formula	symmetry	system	theory	remark	result
Al3SbAs2	I-4m2	-	PBEsol+D3	-	reciprocal of the direction-averaged inverse hole effective mass 0.210 m_e
ordered AlAs0.75P0.25	P-43m	-	DFT (r2SCAN)	-	reciprocal of the direction-averaged inverse hole effective mass 0.287 m_e; energy of mixing ΔE_mix (reference states: AlAs and AlP, both in space group F-43m) 5.058 meV atom⁻¹
ZrCO4	I41/amd	-	DFT (LDA)	-	reciprocal of the direction-averaged inverse hole effective mass 2.123 m_e; G_VRH 120.3 GPa; E_Hill 309.0 GPa; elastic stiffness c11 438.1 GPa; elastic stiffness c12 31.87 GPa
Al3PAs2	P3m1	-	DFT (LDA)	-	reciprocal of the direction-averaged inverse hole effective mass 0.269 m_e
HfSnC2	P-4m2	-	DFT-PBEsol	-	reciprocal of the direction-averaged inverse hole effective mass 0.562 m_e; G_VRH 48.56 GPa; E_Hill 131.0 GPa; elastic stiffness c11 251.6 GPa; elastic stiffness c12 66.90 GPa
NaTaN2	R-3m	-	DFT-PBEsol	doubtful	reciprocal of the direction-averaged inverse hole effective mass 0.347 m_e
MgHgS2	P-4m2	-2% biaxial strain in the (001) plane	PBE+D3	-	reciprocal of the direction-averaged inverse hole effective mass 0.388 m_e; strain energy 2.327 meV atom⁻¹; half-trace of the in-plane stress tensor (compression negative) -0.785 GPa
cubic BAs	F-43m	+2.4% (111) biaxial strain, out-of-plane dimension fixed	GFN1-xTB (tight binding)	-	reciprocal of the direction-averaged inverse hole effective mass 0.201 m_e; strain energy 18.16 meV atom⁻¹; half-trace of the in-plane stress tensor (compression negative) 8.728 GPa
dolomite CaMgC2O6	-	(0001) plane strained biaxially by -2%	DFT-PBE	doubtful	reciprocal of the direction-averaged inverse hole effective mass 3.651 m_e
ordered In0.25Ga0.25Al0.5P	P-42m	-	DFT-PBEsol	-	reciprocal of the direction-averaged inverse hole effective mass 0.278 m_e; G_VRH 42.84 GPa; E_Hill 109.2 GPa; elastic stiffness c11 121.0 GPa; elastic stiffness c12 61.75 GPa
AlAs	-	(111) plane strained biaxially by -2%	DFT-PBEsol	-	reciprocal of the direction-averaged inverse hole effective mass 0.243 m_e; strain energy 9.514 meV atom⁻¹; half-trace of the in-plane stress tensor (compression negative) -3.361 GPa
CdZnSe2	P-4m2	-	DFT-PBEsol	-	reciprocal of the direction-averaged inverse hole effective mass 0.166 m_e